DFT results

Cu [Fm-3m], adsorbed atomic O on the (111) surface, unreconstructed, with the B step (close-packed, with a triangular microfacet), on the vicinal (332) surface with terraces 11.7 Å wide, one O per 7.6 Å of step, with O at the step, bonded to 2 Cu of the step's edge and 1 Cu of the step's foot
functional: DFT-PBEsol
height relative to the unrelaxed step edge: -0.10 Å
lateral distance from the unrelaxed step edge (positive towards the lower terrace): 1.19 Å
minimum O-Cu distance: 1.86 Å

ruthenium (Ru) [No. 194], solute Al on the (0001) surface, Al adatom bound to the close-packed B-type step ({111}-like microfacet), one atom per 8.1 Å of step, unreconstructed stepped (01-19) surface, alternating A- and B-type steps, average terrace width 10.5 Å
functional: DFT-PBEsol
height relative to the unrelaxed step edge: -0.15 Å
lateral distance from the unrelaxed step edge (positive towards the lower terrace): 2.21 Å
minimum Al-Ru distance: 2.50 Å

molybdenum (Mo) [No. 229], adsorbed atomic N on the (110) surface, N adsorbed at the step and coordinated to 1 Mo in the edge row and 2 Mo in the terrace, on unreconstructed stepped (5 4 -1) with 11.5 Å terraces and steps parallel to [1-11], one N every 8.1 Å along the step
functional: DFT-PBEsol
height relative to the unrelaxed step edge: 1.03 Å
lateral distance from the unrelaxed step edge (positive towards the lower terrace): -1.64 Å
minimum N-Mo distance: 1.94 Å